Calculations on fct iron platinum(110) (t_film = 9.5 Å) with PBE yield a total magnetic moment per atom of 1.7 μB per atom.
Calculations on InAl3N4 (space group Cm) with HSE06 yield a theoretical largest spacing between adjacent energy levels near the Fermi level of 3.516 eV and a theoretical occupied-unoccupied gap of 3.516 eV.
Calculations on TiGe2O6 (space group C2, no. 5) with PBEsol yield a minimum interatomic distance of 1.756 Å.
With RPBE, we obtain for AlSc4N5(010) (space group Immm, no. 71) (t_film = 4.4 Å) an ionization energy of 3.1 eV.
With vdW-DF-C09, we obtain for an atomically thin sheet of SnHfS2Se2 (space group Pm, no. 6) (2-layer) (remark: doubtful) an E_vac − EF of 6.2 eV.
With optB88-vdW, we obtain for InAlO3 (space group R3c) a theoretical band-gap energy of 2.5 eV.
With WC, we obtain for a substitutional Si impurity at the Al site (site 2 of 3) in GaAl5Sb6 (space group Cm, no. 8) (20% Si doping) a theoretical largest spacing between adjacent energy levels near the Fermi level of 0.258 eV and a theoretical occupied-unoccupied gap of 0.000 eV.
With PBE0@PBE, we obtain for AlGaO3(0001) (space group R-3, no. 148) (t_film = 8.8 Å) an EA of 2.1 eV.
Calculations on Rh2Ru5(100) (space group C2/m, no. 12) (t_film = 4.4 Å) with PBEsol yield a specific surface energy of 3.0 J m⁻².
Calculations on SnGe2SeTe2 (space group Cm, no. 8) with PBE yield a volume of 28 Å³/atom.
Calculations on a sheet of NbMoSe4 (space group Pmmn) (4 layers) with PBE+D3(BJ) yield a mean nearest-neighbour distance of 2.546 Å, a vertical height h between the lowest and highest atoms of 22.27 Å and a mean interlayer distance of 6.278 Å.
Calculations on SnCSi10 (space group Cm, no. 8) with r2SCAN yield an electronic density of states near the Fermi level (within about 0.4 eV) of 0.077 states/eV per atom and an energy relative to the composition-weighted average of SnSi5 and CSi5 in their Amm2 forms of 6.388 meV/atom.